Calculated properties

| formula | symmetry | system | method | remark | surface energy [J m-2] |
|---|---|---|---|---|---|
| V5Co | Cmmm, #65 | (010) slab, 18.3 Å film | vdW-DF3-opt2 | doubtful: it includes the strain energy of another functional's geometry | 3.21 |
| YAu4 | C2/m, #12 | (001) slab, 9.4 Å film | PET-OMAD-S (machine-learned potential) | - | 1.22 |
| Au3SbBi2 | Cmcm, #63 | (100) slab, 13.6 Å film | AM05 | doubtful: it includes the strain energy of another functional's geometry | 0.66 |
| YScRhPt | P4mm, #99 | (110) slab, 9.4 Å film | r2SCAN+SOC | - | 1.28 |
| InSb2Se | P-1 | (010) surface, 14.0 Å film | LDA | doubtful: it includes the strain energy of another functional's geometry | 0.14 |
| Sc3GaO | P63/mmc | (10-10) surface, 5.3 Å film | r2SCAN+rVV10 | - | 1.47 |
| AgCuIn2Se4 | I-42m, #121 | (100) slab, 11.8 Å film | r2SCAN | - | 0.81 |
| MgRh2Ni | I-4m2, #119 | (100) slab, 3.7 Å film | vdW-DF | doubtful: it includes the strain energy of another functional's geometry | 1.61 |
| Ca2Pd2Au3 | C2/m, #12 | (001) slab, 12.8 Å film | SevenNet-l3i5 (machine-learned potential) | - | 0.74 |
| Hf3Si | Pm-3m, #221 | (111) slab, 12.2 Å film | PET-OMAD-S (machine-learned potential) | - | 1.72 |
| Hf2ZrNi | P4/mmm, #123 | (110) slab, 11.2 Å film | r2SCAN | - | 1.72 |
| TaNb6Mo2 | C2/m | (100) surface, 4.9 Å film | r2SCAN+SOC | doubtful: it includes the strain energy of another functional's geometry | 2.82 |
| Pd2NiGe4 | R-3m, #166 | (11-20) slab, 3.9 Å film | HSE12s | doubtful: it includes the strain energy of another functional's geometry | 0.97 |
| ScAu4 | I4/m | (001) surface, 4.0 Å film | HSE06 | doubtful: it includes the strain energy of another functional's geometry | 1.32 |
| Mg4IrPtIn2 | P-6m2 | (11-20) surface, 11.5 Å film | PBEsol | - | 1.13 |
| CdTiTeO6 | P312, #149 | (11-20) slab, 7.7 Å film | HSEsol | doubtful: it includes the strain energy of another functional's geometry | 1.28 |
| IrPTe | P21/c | (001) surface, 6.0 Å film | SevenNet-l3i5 (machine-learned potential) | - | 0.64 |
| Hf2NbC3 | P-3m1, #164 | (10-10) slab, 5.6 Å film | r2SCAN+SOC | doubtful: it includes the strain energy of another functional's geometry | 3.61 |
| Ti4CuSi4 | C2/m, #12 | (010) slab, 3.6 Å film | HSE06 | doubtful: it includes the strain energy of another functional's geometry | 2.44 |
| RaAg2SnS4 | I222, #23 | (010) slab, 14.5 Å film | PET-MAD-S 1.6 (machine-learned potential) | - | 0.30 |
| Pd2Au2Cu | C2/m, #12 | (110) slab, 7.1 Å film | PET-OMAD-S (machine-learned potential) | - | 1.60 |
| LaPd4Sn6 | I-42m, #121 | (001) slab, 15.0 Å film | r2SCAN | - | 0.54 |
| BaCoO2 | P3_121, #152 | (10-10) slab, 11.5 Å film | rigid-ion Morse (force field) | - | 1.08 |
| Ru2BiO6 | P-31m | (11-20) surface, 5.2 Å film | PBEsol | - | 1.09 |